Calculated properties

crystal & symmetry & method & result \\
\hline
InGeI$_4$F$_2$ & No. 143 & r2SCAN+rVV10 & average volume per atom 33.0 Å^3/atom \\
Pb$_3$InS$_3$Br & No. 156 & r2SCAN+rVV10 & net spin moment 0.00 Bohr magnetons per atom \\
GaAlN2 & P-4m2 & r2SCAN & m$_e$* 0.26 mₑ \\
Zr2SiSb3 & P-4m2 & r2SCAN & r2SCAN plasma frequency 3.38 eV; electrical resistivity of a square nanowire 8 nm wide at 300 K (r2SCAN) 46.8 micro-ohm cm; phonon-limited resistivity at 77 K from the Ziman formula (r2SCAN) 4.68 micro-ohm cm; temperature coefficient of resistivity (TCR) due to electron-phonon scattering at 300 K, calculated with r2SCAN 0.36 % per K; Drude relaxation time at 300 K (r2SCAN) 14.3 fs; ratio of the largest to the smallest principal resistivity calculated with r2SCAN 5.8 \\
AuCl & I41/amd & HSE06 with spin-orbit coupling & ΔE$_g$ (smallest vertical gap minus band gap, HSE06 with SOC) 0.00 eV; decrease in the HSE06 bandgap on including SOC 0.36 eV \\
SrPd$_2$Ag$_3$ & No. 191 & phonons alone in PBEsol, at 300 K & electronic mean free path ℓ at T = 300 K 23.6 nm \\
CuMnInSe2 & Cm & r2SCAN & net spin moment 0.00 Bohr magnetons per atom \\
Th$_3$C$_2$N & No. 164 & PBEsol & calculated density 11.19 g/cm³; DOS at E$_F$ 0.43 per eV per atom \\